First-principles data

HSE06-D3(BJ)//r2SCAN+rVV10 predicts that the etch step (*Ge)GeF3 + H2O(g) → *GeH + GeF3(OH)(g) (H2O breaking the last Ge-Ge back bond; once the site has reacted with 2 HF) on Ge(111) surface with each topmost Ge atom bonded to one H atom (simulation cell of 1.25 nm²) (remark: not checked against measurements) has a ΔE_ads prior to reaction (< 0 when bound) of -0.29 eV.